{"compound": "decomposition of chemisorbed or physisorbed CH₃NH to surface-bound CH₂NH and H on Co/Si-terminated CoSi₂(110)", "method": "r2SCAN+rVV10//rev-vdW-DF2", "remark": "the same calculation in rev-vdW-DF2 missed its lab check", "Ea from the adsorbed reactant [eV]": 0.87}
{"compound": "CH₃CH(ads) → CH₃C(ads) + H(ads) on the Mo(321) surface", "method": "optB88-vdW//rev-vdW-DF2", "remark": "the same calculation in rev-vdW-DF2 missed its lab check", "Ea from the adsorbed reactant [eV]": 0.34}
{"compound": "decomposition of adsorbed Ta(NH₃)Br₃ to adsorbed Ta(NH₃)Br₂ and adsorbed Br on the nitrogen-terminated (10-11) face of ε-TaN", "method": "RPBE//rev-vdW-DF2", "Ea from the adsorbed reactant [eV]": 0.09}
{"compound": "reaction CH3CH(CH3)NC(CH3)(O)NCH(CH3)CH3* → iPr-amd* + O* on Co(0001)", "system": "iPr-amd: N,N'-diisopropylacetamidinate", "method": "r2SCAN+rVV10//rev-vdW-DF2", "remark": "the same calculation in rev-vdW-DF2 missed its lab check", "Ea from the adsorbed reactant [eV]": 0.55}
{"compound": "reaction RuO4* → RuO3* + O* on Al-terminated RuAl(100) precovered with 6.5 CH3 per nm²", "system": "slab cell with a surface area of 1.07 nm²", "method": "rev-vdW-DF2", "remark": "this method missed its lab check on clean surfaces' barriers; the surface itself rearranges; the layer rearranges into a higher form than its reference, and a lower one may exist; the barrier may be too high, as the path starts above the reactants' lowest state; the saddle has no imaginary mode on a rigid slab", "Ea from the adsorbed reactant [eV]": 1.05}
{"compound": "H loss from cyclo[CH₂CH₂CH₂CH₂CH₂CH]* to the surface, giving cyclo[CH₂CH₂CH₂CH₂CHCH]* + H*, on Rh(111)", "method": "r2SCAN+rVV10//rev-vdW-DF2", "remark": "the same calculation in rev-vdW-DF2 missed its lab check; the slab's lower magnetic state isn't used", "Ea from the adsorbed reactant [eV]": 0.50}
{"compound": "dissociation of adsorbed CH₃N into CH₂N* and H* on Si-terminated C54 TiSi₂(111)", "method": "optB88-vdW//rev-vdW-DF2", "remark": "the same calculation in rev-vdW-DF2 missed its lab check", "Ea from the adsorbed reactant [eV]": 1.18}
{"compound": "NH₂NH(ads) → NHNH(ads) + H(ads) on the Ru(10-15) surface", "method": "rev-vdW-DF2", "remark": "this method missed its lab check", "Ea from the adsorbed reactant [eV]": 0.80}
{"compound": "the reaction CH3C(CH3)OH* → CH3C(CH2)OH* + H* on Ir(111)", "method": "RPBE//rev-vdW-DF2", "Ea from the adsorbed reactant [eV]": 0.58}
{"compound": "step c-[CH(SiH₃)CHCHCHCH](ad) → c-[CH(SiH₂)CHCHCHCH](ad) + H(ad) on the Si-terminated (011) facet of MnP-structured RhSi (b < a < c)", "method": "RPBE//rev-vdW-DF2", "remark": "a pose with a barely broken bond is lower; the barrier may be too low, as DFT didn't follow the whole path; it probably has a faster way to split", "Ea from the adsorbed reactant [eV]": 0.14}
{"compound": "reaction Al(N(CH3)2)(acac)* → Al(N(CH3)2)* + acac* on Al-terminated θ-CuAl2(001)", "system": "acac: acetylacetonate", "method": "rev-vdW-DF2", "remark": "this method missed its lab check; DFT didn't follow the whole path", "Ea from the adsorbed reactant [eV]": 0.95}
{"compound": "the reaction CH3CCHCH* → CH2CCHCH* + H* on Si-terminated PtSi(011) (axes b < a < c)", "method": "r2SCAN+rVV10//rev-vdW-DF2", "remark": "the same calculation in rev-vdW-DF2 missed its lab check", "Ea from the adsorbed reactant [eV]": 1.23}
{"compound": "decomposition of chemisorbed or physisorbed CH₃C(CH₂)CH₃ to surface-bound CH₃C(CH₂)CH₂ and H on Al/Ni-terminated NiAl(110)", "method": "rev-vdW-DF2", "remark": "this method missed its lab check", "Ea from the adsorbed reactant [eV]": 0.92, "transition-state energy relative to the gas-phase reactant [eV]": 0.43}
{"compound": "Al(C₂H₅)Br* → AlBr* + C₂H₅* step on the Al-terminated (110) facet of γ-TiAl", "method": "r2SCAN+rVV10//rev-vdW-DF2", "remark": "the same calculation in rev-vdW-DF2 missed its lab check; the slab's lower magnetic state isn't used; the top lies below the separated reactants or products", "Ea from the adsorbed reactant [eV]": 0.38}
{"compound": "decomposition of chemisorbed or physisorbed CH₃CHCH₂N(CH₃)CH₃ to surface-bound CH₃N(CH₃)CH₂CHCH₂ and H on Ni/Si-terminated NiSi(111)", "method": "rev-vdW-DF2", "remark": "this method missed its lab check", "Ea from the adsorbed reactant [eV]": 1.69}
{"compound": "the reaction SiF2CH3* → CH3* + SiF2* on Ru/Si-terminated CsCl-type RuSi(110)", "method": "r2SCAN+rVV10//rev-vdW-DF2", "remark": "the same calculation in rev-vdW-DF2 missed its lab check", "Ea from the adsorbed reactant [eV]": 1.08}